## Al₆PAs₂Sb₃ (#156), -0.75% (0001) biaxial strain
SCAN+rVV10 results
energy relative to the unstrained cell: 1.402 meV/atom
mean in-plane stress, positive in tension: -1.154 GPa

## wurtzite CdSe (#186), +1% uniaxial strain parallel to [11̄00]
bond-order (force field) results
energy relative to the unstrained cell: 0.433 meV/atom
uniaxial stress, positive in tension: 0.529 GPa

## GaSb, +2% biaxial (001) strain at constant perpendicular cell length
mBEEF results
energy relative to the unstrained cell: 10.89 meV/atom
mean in-plane stress, positive in tension: 2.554 GPa

## MgZn₅Te₆ (#156), -1.6% (101̄0) biaxial strain
r2SCAN results
energy relative to the unstrained cell: 4.224 meV/atom
mean in-plane stress, positive in tension: -1.456 GPa